[PET-MAD-S 1.6 (machine-learned potential)] Li2KInF6 [Fm-3m, cubic] (remark: without LO-TO splitting): top zone-centre optical mode = 561 cm⁻¹
[DFT (LDA)] α-germanium(II) telluride: lowest optical phonon frequency at Γ (imaginary shown as negative) = 84.47 cm⁻¹
[DFT (LDA)] In2Al5 [C2/m, monoclinic], +1% biaxial strain in the (100) plane: atomic volume = 19.0 Å^3/atom
[DFT-PBE] wurtzite cadmium(II) sulfide [P6_3mc, hexagonal], -0.75% biaxial strain in the (0001) plane: ε_⊥ (normal to the (0001) plane) = 0.655 %
[PET-OMAD-S (machine-learned potential)] LiPt7 [Fm-3m, cubic]: enthalpy of formation = -0.25 eV atom⁻¹
[DFT-PBEsol] TiPd2Ag [Fm-3m, cubic]: average DOS within approximately ±0.2 eV of the Fermi level = 0.996 states/eV per atom, mean magnitude of the group velocity on the Fermi surface = 3.439 10⁵ m/s
[DFT-PBEsol] ZrGeSi2O8 [I-4, tetragonal]: a-axis length = 4.581 Å, unit-cell parameter c = 10.75 Å, crystallographic density D_x = 5.122 g/cc, mean distance to the closest neighbouring atom = 1.722 Å
[PET-OMat-S (machine-learned potential)] InSb2Ga3N6 [P31m, trigonal]: enthalpy of formation = 0.11 eV atom⁻¹